Calculated properties

## Ti2VPtAl4 (space group Pmmm, orthorhombic), 4 GPa
DFT-PBEsol results
density: 6.421 g/cm³
mean distance to the nearest neighbour: 2.698 Å
mean distance from the Al site to its first shell of neighbours: 2.712 Å

## TiWPS (space group P-6m2, hexagonal)
DFT-PBEsol results
density: 8.004 g/cm³
mean distance to the nearest neighbour: 2.442 Å
lattice constant a: 3.684 Å
lattice constant c: 10.40 Å
mean distance from the P site to its 6 nearest neighbours: 2.402 Å

## rhombohedral yttrium oxyfluoride
DFT-PBEsol results
density: 5.322 g/cm³
mean distance to the nearest neighbour: 2.304 Å
lattice constant a: 3.774 Å
lattice constant c: 18.81 Å
mean distance from the Y site to its 8 nearest neighbours: 2.333 Å
measured: density 5.23 g/cm³ (rhombohedral, powder, X-ray density, X-ray diffraction), a = 3.826, c = 18.966 Å (β, rhombohedral)

## TaGe (space group P63/mmc, hexagonal)
DFT (LDA) results
density: 10.00 g/cm³
mean distance to the nearest neighbour: 2.512 Å
lattice constant a: 4.398 Å
lattice constant c: 5.024 Å
mean distance from the Ta site to its 4 nearest neighbours: 2.526 Å